HISS run on 4H-SiC, Si(C)-H(i) pair, on the hexagonal site of C, net spin 1 μB at charge 0 and 0 μB at charge -1, in a metastable form at charge -1 (remark: one charge is never the lowest (negative U); such values missed their lab check) finished: ΔE_rel at q = 0, initial geometry q = -1 = 0.95 eV, Huang-Rhys parameter for charge state 0, from the relaxed geometry of charge state -1 = 11, effective phonon energy at charge 0, 0/-1 configuration coordinate = 83 meV, ΔE_rel at q = -1, initial geometry q = 0 = 0.91 eV, Huang-Rhys parameter for charge state -1, from the relaxed geometry of charge state 0 = 11, effective phonon energy at charge -1, 0/-1 configuration coordinate = 80 meV